Calculated properties

## amorphous multicomponent oxide with In, Ga and Zn cations in a mole ratio of 3:2:1, O atom (bonded to 1 In, 1 Ga and 1 Zn; 2.63 Å from the defect) at an O vacancy holding two H (charge 0; as two H on metals; the missing O was bonded to 2 In, 1 Ga and 1 Zn; nearest metals Zn at 1.9 Å, Ga at 2.1 Å, In at 2.5 Å, In at 3.1 Å and In at 3.6 Å)
LAK on r2SCAN geometries results
remark: such values missed their lab check; a learned potential made the glass
NQCC C_Q for ¹⁷O: 5.03 MHz

## ZnO (space group P63mc) doped with 1.2×10²¹ cm⁻³ B (2.78% of the Zn sublattice), neutral dopants on a regular lattice, r2SCAN cell of the dopant-free crystal, SOC off
TASK on r2SCAN geometries results
remark: not checked against measurements
doping-induced valence band edge shift (aligned at the host cores): -0.041 eV
Bloch character retained by the valence band edge: 85 %
VBM weight on B: 0.0 %
conduction-band shift ΔEc relative to the undoped crystal, aligned at the host cores: -0.135 eV
conduction-band-edge spectral weight after doping: 97 %
fraction of the conduction band edge state on boron: 0.8 %

## surface reaction CHNH_ads → CH_ads + NH_ads over W(110)
RPBE//rev-vdW-DF2 results
forward activation barrier from the adsorbed reactant: 0.53 eV

## Cl-terminated Si(001)-(2×1) with rebonded SB steps, reaction GeH4(g) + Cl* → GeH3* + HCl(g) (exchange with a surface group; the two bonds swap partners) at a surface Si atom that is rebonded to a step, in-plane supercell area 4.73 nm²
r2SCAN+rVV10 results
remark: not checked against measurements
activation energy from the adsorbed state: 1.79 eV
energy of the transition state above the separated reactants: 1.54 eV
Eb,rev referenced to the adsorbed products: 1.11 eV
overall energy barrier including desorption (largest rise from any state to a later one): 1.79 eV

## adsorbate-free Si0.5Ge0.5(100) with p(2×2) dimer buckling, one impact of a neutral 25 eV Ar atom, incident along the normal, aimed at a point 0.1 Å from the highest Si atom, on a line that passes 0.10 Å from Si 0.9 Å below the top and 1.97 Å from Ge 3.1 Å below the top, slab at 0 K, depths below the host's highest atom, negative above it
r2SCAN molecular dynamics results
remark: one trajectory, not a mean
projectile dNN (t = 1.2 fs): 3.87 Å
projectile dNN (t = 7.1 fs): 3.29 Å
projectile dNN (t = 13 fs): 2.64 Å
projectile dNN (t = 19.1 fs): 2.01 Å
projectile dNN (t = 26 fs): 1.51 Å
projectile dNN (t = 27.5 fs): 1.51 Å

## monoclinic zirconia, lithium substitutional on zirconium, total magnetization (μB): 1 for q = 0, 0 for q = -1
DD-r2SCAN results
remark: such barriers missed their lab check, and real ones can be far lower
classical electron-capture energy barrier from the crossing of the configuration-coordinate curves, initial charge 0: 1.22 eV
activation barrier for capture of an electron at charge 0, Marcus model: 1.01 eV

## amorphous SiO2 with 4.1 OH per nm², adsorbed product of the step O-H* + (O)2ZrCl2* → (O)3ZrCl* + HCl (earlier: ZrCl4 binds at O-H and loses Cl as HCl, then the grafted group loses Cl as HCl to another O-H), coverage 0.69 per nm²
r2SCAN on r2SCAN+rVV10 geometries results
remark: one small patch, and a learned potential made the glass; the surface is metastable, as it has a lower form; the product may have lower forms
vacuum level with the adsorbate relative to that of the adsorbate-free surface: 0.08 eV

## NiAl(110) (clean surface), C atom (bonded to 3 H and Si; one of 2 alike) of intact adsorbed SiMe2(NMe2)2, adsorbed at an areal density of 1.08/nm²
PBEsol ΔSCF on r2SCAN+rVV10 geometries results
remark: not checked against measurements; the hole is probably overscreened in this small cell
work-function-corrected C 1s BE shift (adsorbate-free surface Φ added) relative to C bonded to 3 H and Si in gas-phase Me2Si(NMe2)2: 0.16 eV

## amorphous HfO2 with 6.7 OH per nm², tetrakis(tert-butoxo)hafnium adsorbed on a full inhibitor layer of bis(dimethylamino)dimethylsilane (bound by SiMe2(NMe2)2 + H* → SiC4H12N* + C2H7N; 1.7 per nm²), 1.19 nm² cell
transition-state theory on rev-vdW-DF2//r2SCAN+rVV10 results
remark: not checked against measurements; crowded by its periodic images; one patch of a glass that a learned potential made; with estimated vibrations
Arrhenius E_des for intact molecular desorption at 250 °C: 0.81 eV
log10 of the first-order rate constant for molecular desorption in s⁻¹ at 150 °C: 11.1
log10 of the first-order rate constant for molecular desorption in s⁻¹ at 250 °C: 13.0

## clean (100)-oriented TiN surface, bis(ethylcyclopentadienyl)ruthenium adsorbed on a full inhibitor layer of 1,3-dimethylimidazol-2-ylidene (bound by IMe → C5H7N2* + ½ H2; 3.4 per nm²), less one molecule per cell,, in-plane cell area 1.78 nm², pressure of the gas 10 Pa
transition-state theory on rev-vdW-DF2//r2SCAN+rVV10 results
remark: not checked against measurements; with estimated vibrations
log10 of the fractional coverage of physisorbed or chemisorbed intact molecules in equilibrium with the gas at 250 °C, not counting reactions: -7.5

## monoclinic P21/c HfO2 with 3.12% cation-site Ba doping and 1.56% of O sites vacant for charge compensation, on a (111) polar-phase template at 0% epitaxial strain, in its own energetically favored orientation, one Hf31BaO63 quasirandom configuration
DFT (PBEsol) results
remark: not checked against measurements; the monoclinic phase is strongly distorted
energy relative to the polar orthorhombic Pca2_1 film: 43.2 meV per formula unit

## Si3H8(a) + Br(a) → SiH3SiH2SiH2(a) + HBr(a) on C54 TiSi2(111) (Si-terminated)
optB88-vdW//rev-vdW-DF2 results
remark: not checked against measurements
reaction energy with each species adsorbed separately: 0.83 eV

## H2NSO3⁻ binding to [Al(H2O)6]³⁺ in water (giving [Al(H2NSO3)(H2O)5]²⁺ + H2O), ligand, in any protonation state: sulfamate
ωB97M-V/SMD//B3LYP-D4 with 12 explicit outer waters results
remark: this method missed its lab check; the method's mean absolute error on like measurements is 1.8 log units
binding constant expressed as log10 K at 25 °C: -1.7
standard reaction free energy ΔG° at 25 °C: 9.7 kJ/mol

## rutile tin dioxide, gallium substitutional on tin, charge +1, spin 1, about C2v symmetry, nucleus: O with 1 Ga at 1.98 Å and 2 Sn at 2.09 Å, 2.8 Å from the atom with the most spin, mean of 2 alike
DD-PBE0 on HSE06 geometries results
¹⁷O isotropic hyperfine coupling constant: -3.22 MHz
anisotropic part b of the ¹⁷O hyperfine interaction (A∥ = a_iso + 2b): -2.94 MHz
CQ(¹⁷O): 6.35 MHz
local spin population from Voronoi analysis: 0.048 electrons

## interstitial O near the interface of amorphous Al2O3 on amorphous InGaZnO4, 5.3 Å into the amorphous InGaZnO4 from interface 2, bonded to 1 Ga + 1 O + 1 Zn at charge +2, bonded to 1 Ga + 2 In at charge -2
HSE06 hybrid DFT results
remark: one site in one model; this method missed its lab check; includes rebonding
energy of the vertical +1 → 0 charge transition level measured from the valence band edge of amorphous InGaZnO4: 3.12 eV
lattice relaxation energy following the vertical +1 → 0 transition: 1.70 eV
energy of the vertical 0 → +1 charge transition level measured from the valence band edge of amorphous InGaZnO4: 0.26 eV
lattice relaxation energy following the vertical 0 → +1 transition: 1.16 eV
mass-weighted distortion ΔQ (+1/0): 5.2 amu^½ Å

## diffusion of the Ni self-interstitial along the Σ3 (111)[1-10] symmetric tilt grain boundary in fluorite NiSi2
DFT (PBEsol) results
remark: not checked against measurements
migration energy barrier in the [1-10] direction: 0.68 eV
migration energy barrier in the [11-2] direction: 0.68 eV